Calculated properties

V3GeN in #63 (at 2.5 gigapascals) was studied in r²SCAN, where its electronic DOS in a window of about ±0.2 eV centered on the Fermi energy equals 0.689 states/eV per atom.
Measurements on AlN (P63mc) find a Knoop hardness of 1200 kgf/mm² (ceramic, 100 g load), a longitudinal speed of sound of 10.72 km/s (typical polycrystalline ceramic, density 3.23 g/cm3), a transverse speed of sound of 6280 m/s (ceramic) and a Debye temperature of 1150 K (298 K). Measurements on AlN (wurtzite, P63mc) find a Poisson's ratio of 0.239. Within GGA-PBEsol, zincblende AlN is found to have a ν_VRH of 0.251, an empirical-model Hv of 18.14 GPa, a speed of sound (longitudinal, polycrystalline) of 10.54 km/s, a speed of sound (shear waves, polycrystal) of 6.083 km/s and a Debye temperature from elastic constants of 918.8 K.
Ir2Co in #164 (+1% biaxial strain parallel to (0001)) was studied in PET-OMat-S (machine-learned potential), where its strain energy E_s equals 4.988 meV per atom and its average in-plane stress (tensile positive) equals 5.832 GPa.
GaBN2 in #189 (at 1 gigapascals) was studied in rev-vdW-DF2, where its hole conductivity effective mass (directional harmonic mean) equals 1.157 mₑ.
Within GGA-PBEsol, an atomically thin sheet of Bi2Te2Se is found to have a calculated energy band gap of 0.85 eV.
AlCoRuTa in #99 (-0.75% biaxial strain parallel to (001)) was studied in GGA-PBEsol, where its strain component in the direction normal to (001) equals 0.575 %.
Within r²SCAN, ordered Al0.125Sc0.125Ga0.75N in #12 is found to have a mass density of 6.562 g cm⁻³, a mean NN distance of 2.062 Å, a cell parameter a of 9.410 Å, a lattice constant b of 4.288 Å, a lattice constant c of 8.452 Å and a β angle of the conventional unit cell of 116.6 deg.
Within HSE06@PBE, Al2GaPAs2 in #156 (at 3 gigapascals) is found to have a calculated smallest direct gap of 2.440 eV.
Within r²SCAN, ordered Zr0.5Ti0.5N in #123 (+0.75% biaxial strain parallel to (100)) is found to have an electronic DOS in a window of about ±0.2 eV centered on the Fermi energy of 0.420 states/eV per atom, an average Fermi velocity of 7.277 10⁵ m/s, a strain energy E_s of 2.118 meV per atom and an average in-plane stress (tensile positive) of 4.073 GPa.
ordered W0.75Mo0.25S0.5Se1.5 in #6 (+1.5% axial strain in the [010] direction) was studied in optB88-vdW, where its hole conductivity effective mass (directional harmonic mean) equals 0.858 mₑ, its strain energy E_s equals 2.482 meV per atom and its uniaxial tensile stress (negative in compression) equals 2.522 GPa.
β-Si3N4 (P63 starting geometry) was studied in PET-OMat-S+D3(BJ) (machine-learned potential), where its E − E(P63/m) equals 0.00 meV per atom.
Within optB88-vdW, W2Hf2N5 in #12 (+1.5% biaxial strain parallel to (001)) is found to have an electronic DOS in a window of about ±0.2 eV centered on the Fermi energy of 0.212 states/eV per atom.
ordered MoSe1.5Te0.5 in #156 was studied in PBE+D3(BJ), where its mean atomic volume equals 20.8 Å³ per atom.
L10 GaTi (-2.4% biaxial strain parallel to (001)) was studied in GGA-PBE, where its mean atomic volume equals 15.4 Å³ per atom.
ordered SrHf0.5Ti0.5O3 in #87 was studied in GGA-PBEsol, where its mean atomic volume equals 12.6 Å³ per atom.
An atomically thin sheet of WSe2 (lattice parameters set to TiSe2 values) was studied in GGA-PBEsol, where its calculated energy band gap equals 0.00 eV.